Simulation summary

LAK predicts that Pt3Al (I4/mcm) has a computed band gap of 0.00 eV.

rev-vdW-DF2 predicts that ordered Mo0.5W1.5Ta (P-3m1) has a computed band gap of 0.00 eV.

HSEsol gives Ni3Ag (C2/m) a computed band gap of 0.00 eV.

mBEEF predicts that TiHfMoC3 (Imm2) has a computed band gap of 0.00 eV.